Calculated properties

amorphous oxide of In and Ga in the atomic ratio 1:5, O atom (bonded to 3 Ga; 3.37 Å from the defect) at an O vacancy (charge 0; the missing O was bonded to 3 Ga; nearest metals Ga at 1.5 Å, Ga at 2.0 Å, Ga at 2.1 Å, In at 3.5 Å and Ga at 3.7 Å) / r2SCAN meta-GGA (remark: such values missed their lab check; a learned potential made the glass) / ¹⁷O quadrupolar coupling constant C_Q 6.20 MHz / η_Q 0.53
amorphous oxide of In and Zn in the atomic ratio 5:1, O atom (bonded to 4 In at 2.09 to 2.38 Å), defect-free, melt-quenched sample 5 / r²SCAN with semicore states (remark: such values missed their lab check; a learned potential made the glass) / ¹⁷O quadrupolar coupling constant C_Q 3.24 MHz
non-crystalline In–Ga–Zn oxide with [In]:[Ga]:[Zn] = 2:3:1, O atom (bonded to 2 In, 1 Ga and 1 Zn; 2.76 Å from the defect) at an O vacancy with one H 6.0 Å away (charge -1; as H on metal; the missing O was bonded to 1 In and 2 Ga; the metals nearest to the vacant site are In at 2.0 Å, Zn at 2.3 Å, Ga at 2.5 Å, Ga at 3.0 Å and In at 3.1 Å) / LAK on r²SCAN geometries (remark: such values missed their lab check; a learned potential made the glass; it may ionize in a larger cell; metals trap two of the electrons, and in HSE06 such forms are almost never as stable as charge +1) / ¹⁷O quadrupolar coupling constant C_Q 3.02 MHz
amorphous In-Ga oxide (In:Ga = 2:1), O atom (bonded to 3 In at 2.05 to 2.17 Å), defect-free, quenched sample 6 / r²SCAN with semicore states (remark: such values missed their lab check; a learned potential made the glass) / ¹⁷O quadrupolar coupling constant C_Q 3.68 MHz
amorphous oxide of Ga and Zn in the atomic ratio 2:1, O atom (bonded to 3 Ga; 3.48 Å from the defect) at an O vacancy (charge 0; the missing O was bonded to 3 Ga; nearest metals Ga at 1.4 Å, Ga at 1.9 Å, Ga at 2.7 Å, Zn at 3.2 Å and Ga at 3.5 Å) / LAK on r²SCAN geometries (remark: such values missed their lab check; a learned potential made the glass; the sign means little, as η is near 1) / ¹⁷O quadrupolar coupling constant C_Q 4.80 MHz
non-crystalline In–Ga–Zn oxide with [In]:[Ga]:[Zn] = 1:1:2, O atom (bonded to 2 In and 2 Zn at 1.99 to 2.32 Å), defect-free, melt-quenched sample 7 / LAK on r²SCAN geometries (remark: such values missed their lab check; a learned potential made the glass) / ¹⁷O quadrupolar coupling constant C_Q 1.61 MHz
amorphous oxide of In and Zn in the atomic ratio 1:5, O atom (bonded to 1 In and 3 Zn; 3.05 Å from the defect) at interstitial H (charge -1; as a hydroxyl; nearest metals Zn at 2.4 Å, Zn at 2.4 Å, Zn at 2.6 Å, Zn at 2.8 Å and In at 2.9 Å) / HSE06 on r²SCAN geometries (remark: such values missed their lab check; a learned potential made the glass; it may ionize in a larger cell; metals trap two of the electrons, and in HSE06 such forms are almost never as stable as charge +1) / ¹⁷O quadrupolar coupling constant C_Q -3.63 MHz
non-crystalline In–Ga–Zn oxide with [In]:[Ga]:[Zn] = 1:1:4, O atom (bonded to 1 In, 1 Ga and 1 Zn at 1.85 to 2.11 Å), defect-free, melt-quenched sample 5 / LAK on r²SCAN geometries (remark: such values missed their lab check; a learned potential made the glass) / ¹⁷O quadrupolar coupling constant C_Q 4.49 MHz
amorphous In-Ga-Zn oxide (In:Ga:Zn = 1:3:6), O atom (bonded to 1 In and 2 Ga; 3.68 Å from the defect) at interstitial H (charge +1; as a hydroxyl; nearest metals Zn at 2.5 Å, Ga at 2.7 Å, In at 2.8 Å, Zn at 3.0 Å and Zn at 3.1 Å) / r2SCAN meta-GGA (remark: such values missed their lab check; a learned potential made the glass) / ¹⁷O quadrupolar coupling constant C_Q 5.90 MHz / η_Q 0.30
non-crystalline In–Ga–Zn oxide with [In]:[Ga]:[Zn] = 3:2:1, O atom (bonded to 3 In; to 4 In without the defect; 3.00 Å from the defect) at an O vacancy with one H 2.3 Å away (charge -1; as H on metal; the missing O was bonded to 2 In and 2 Ga; the metals nearest to the vacant site are In at 1.8 Å, Ga at 2.2 Å, In at 2.4 Å, Ga at 2.4 Å and In at 2.8 Å) / LAK on r²SCAN geometries (remark: such values missed their lab check; a learned potential made the glass; metals trap two of the electrons, and in HSE06 such forms are almost never as stable as charge +1) / ¹⁷O quadrupolar coupling constant C_Q 3.03 MHz
amorphous oxide of In and Ga in the atomic ratio 3:1, O atom (bonded to 3 In; to 4 In without the defect; 2.44 Å from the defect) at an O vacancy (charge 0; the missing O was bonded to 3 In; nearest metals In at 1.6 Å, In at 1.8 Å, In at 2.3 Å, Ga at 3.6 Å and In at 3.8 Å) / r2SCAN meta-GGA (remark: such values missed their lab check; a learned potential made the glass) / ¹⁷O quadrupolar coupling constant C_Q 4.62 MHz / η_Q 0.39
amorphous In-Ga-Zn oxide (In:Ga:Zn = 4:1:1), O atom (bonded to 1 In and 2 Ga at 1.83 to 2.12 Å), defect-free, quenched sample 5 / LAK on r²SCAN geometries (remark: such values missed their lab check; a learned potential made the glass) / ¹⁷O quadrupolar coupling constant C_Q 3.60 MHz
non-crystalline In–Ga–Zn oxide with [In]:[Ga]:[Zn] = 3:1:1, O atom (bonded to 2 In, 1 Ga and 1 Zn; 2.73 Å from the defect) at an O vacancy with one H 3.6 Å away (charge -1; as H on metal; the missing O was bonded to 2 In and 1 Zn; the metals nearest to the vacant site are In at 1.6 Å, In at 2.1 Å, In at 2.2 Å, Zn at 2.6 Å and Zn at 3.1 Å) / LAK on r²SCAN geometries (remark: such values missed their lab check; a learned potential made the glass; it may ionize in a larger cell; metals trap two of the electrons, and in HSE06 such forms are almost never as stable as charge +1) / ¹⁷O quadrupolar coupling constant C_Q -1.98 MHz
amorphous oxide of Ga and Zn in the atomic ratio 5:1, O atom (neighbours Ga at 1.80 Å (which has 4 O), Ga at 1.84 Å (3 O); 3.79 Å from the defect) at an O vacancy holding one H (charge -1; as H on metal; the missing O was bonded to 3 Ga; nearest metals Ga at 1.9 Å, Ga at 2.0 Å, Ga at 2.5 Å, Ga at 2.9 Å and Zn at 3.0 Å) / HSE06 on r²SCAN geometries (remark: such values missed their lab check; a learned potential made the glass; metals trap two of the electrons; includes a lasting rearrangement of the glass) / ¹⁷O quadrupolar coupling constant C_Q 5.43 MHz / η_Q 0.86
non-crystalline In–Ga–Zn oxide with [In]:[Ga]:[Zn] = 2:1:3, O atom (bonded to 2 In and 1 Ga; 2.63 Å from the defect) at an O vacancy holding one H (charge +1; as H on metal; the missing O was bonded to 3 In and 1 Zn; nearest metals In at 2.0 Å, Zn at 2.3 Å, In at 2.4 Å, In at 2.5 Å and Zn at 2.8 Å) / r2SCAN meta-GGA (remark: such values missed their lab check; a learned potential made the glass) / ¹⁷O quadrupolar coupling constant C_Q 4.48 MHz / η_Q 0.37
amorphous oxide of Ga and Zn in the atomic ratio 1:2, O atom (bonded to 1 Ga and 2 Zn; 2.47 Å from the defect) at an O vacancy holding one H (charge -1; as H on metal; the missing O was bonded to 1 Ga and 3 Zn; nearest metals Zn at 1.7 Å, Ga at 1.9 Å, Zn at 1.9 Å, Zn at 2.0 Å and Zn at 3.5 Å) / LAK on r²SCAN geometries (remark: such values missed their lab check; a learned potential made the glass; it may ionize in a larger cell; metals trap two of the electrons, and in HSE06 such forms are almost never as stable as charge +1) / ¹⁷O quadrupolar coupling constant C_Q 4.20 MHz